- Zr2O3S (#29): DFT (r2SCAN) density 5.74 g/cm^3, energy relative to competing phases 44 meV/atom, E_coh per atom 7.04 eV/atom
- PdBe3Al2 (#194): DFT (PBEsol) bulk modulus K 134 GPa
- YBiTe3 (#166), temperature: 600, bands: hse06, carriers: holes, doping: 19: AMSET without the carriers' screening of phonons (r2SCAN's bands fitted to HSE06's, with spin-orbit coupling) hole mobility at 600 K (AMSET) 3 cm²/Vs, hole drift mobility along the second-best axis at T = 600 K from AMSET 4 cm²/Vs, POP share of the total hole scattering rate at 600 K (pure crystal) 95 %, inverse hole lifetime due to polar phonons in the impurity-free crystal at 600 K 268.4 per ps, AMSET-calculated mobility at 600 K for a hole concentration of 10¹⁹ cm⁻³ 3 cm²/Vs, σ (p = 10¹⁹ cm⁻³, 600 K, AMSET) 8 S/cm
- NaBiInF6 (#216): DFT (r2SCAN) magnetic moment per atom 0.00 μB/atom
- Hf7ZrO16 (P1): DFT (r2SCAN) formation energy -3.77 eV/atom
- ZnGeTeO6 (P42nm), temperature: 300, grain: 20: Boltzmann equation in PET-MAD, on a structure that the potential relaxed and DFT didn't direction-averaged κ_L for 20 nm grains at 300 K from the phonon BTE with an MLIP 5.29 W/(m K)
- GaAl3S6 (Pc): DFT (r2SCAN) reflectance at a wavelength of 58.4 nm from time-dependent density functional theory 8 %, reflectance at a wavelength of 30.4 nm from time-dependent density functional theory 0.20 %, TDDFT absorption depth at 58.4 nm 23.1 nm, TDDFT absorption depth at 30.4 nm 234.7 nm
- Zr2MoN2 (#129): DFT (PBEsol) electrical resistivity due to phonon scattering at 300 K along the least resistive direction 8.26 micro-ohm cm, ρ_max/ρ_min over crystal directions 8.63, ρ_ph(77 K) from Ziman's resistivity formula 0.92 micro-ohm cm, temperature coefficient of the phonon-limited resistivity at 300 K 0.435 % per K, Drude scattering time τ at 300 K 14.6 fs, DFT-PBEsol intraband plasma frequency 5.36 eV
- NiTe2O5 (#62): r2SCAN+U modulus of rigidity (G) 27 GPa, E 70 GPa
- CaAlSiO3N (Pnma): DFT (r2SCAN) density 4.01 g/cm^3, energy relative to competing phases 281 meV/atom, E_coh per atom 5.92 eV/atom
- ZnSn2O3 (#36): an independent-particle absorption spectrum (r2SCAN, shifted to HSE06's gap) theoretical optical absorption edge minus bandgap 0.31 eV, birefringence Δn at 589 nm 0.055, index of refraction n for 589 nm light 2.37
- KMgPO4 (#33): DFT (r2SCAN) atomic volume 14.8 Å3/atom